First-principles data

- unsupported (100) thin film of fluorite-structured CeO₂ (Fm-3m) with 6 cation layers, surface loading of 3 H₂O for every 29 Å² of each face: one-shot HSE06 on r2SCAN+rVV10 orbitals and geometries (remark: not checked against measurements) energy relative to the bulk cubic (fluorite, Fm-3m) phase and free H2O at 0 K -52.6 meV per cation
- an isolated pair of neutral Co and Se atoms, lowest electronic state found: scalar-relativistic r2SCAN HOMO level at 0.25 Å separation -5.79 eV, HOMO level at 0.3 Å separation -5.96 eV, HOMO level at 0.35 Å separation -3.46 eV, HOMO level at 0.4 Å separation -2.68 eV, HOMO level at 0.45 Å separation -3.19 eV, HOMO level at 0.5 Å separation -3.52 eV
- wurtzite GaN containing 16.7 at.% lutetium relative to total cations, (0001)-oriented film at -2% epitaxial strain, biaxial, one Ga₄₀Lu₈N₄₈ special quasirandom structure, uniform switching through the hexagonal layered (h-BN-type) phase: DFT (r2SCAN) (remark: not checked against measurements) ferroelectric switching energy barrier 528.4 meV per formula unit, total energy change on polarization reversal with the dopant configuration frozen 2.2 meV per formula unit, Psp (half the switching charge along c) 131.5 μC/cm²
- cubic scandium trialuminide in #221, nitrogen trapped by the scandium vacancy, N adjacent to 4 Al and 1 Sc: PBEsol on rescaled r2SCAN geometries (remark: not checked against measurements) interstitial N–vacancy binding energy without zero-point correction (positive = attractive) 0.20 eV, N–vacancy binding energy (relative to interstitial N, positive for attraction, with r2SCAN ZPE correction) 0.19 eV
- gaseous Zr(SiH3)(OMe)3, name: trimethoxo(silyl)zirconium: B2GP-PLYP-D3(BJ)//ωB97X-D3(BJ) (remark: not checked against measurements) IE_v 8.28 eV, adiabatic ionization energy 7.56 eV, AEA -0.05 eV, vertical detachment energy of the anion 0.92 eV
- wurtzite beryllium monoxide in #186, Mg(Be) center, direction-averaged, at a neutral defect density of 1e20 cm^-3: PBEsol (partly with r2SCAN force constants) + T-matrix and Boltzmann transport (remark: the same calculation in r2SCAN missed its lab check) thermal conductivity (lattice part, 200 K) 304 W m-1 K-1, thermal conductivity (lattice part, 400 K) 162 W m-1 K-1, thermal conductivity (lattice part, 600 K) 110 W m-1 K-1
- Σ59 (553)[1-10] symmetric tilt grain boundary in rock-salt TiC: DFT (r2SCAN) nearest-neighbor C-C distance (shortest) 1.36 Å, closest C-Ti approach 2.01 Å, nearest-neighbor Ti-Ti distance (shortest) 2.59 Å
- diamond (carbon), nearest-neighbor Hᵢ–Al(C) pair, Cs-symmetric defect, net charge 0: PBEsol at r2SCAN's lattice hydrogen–carbon bond distance in the defect center 1.143 Å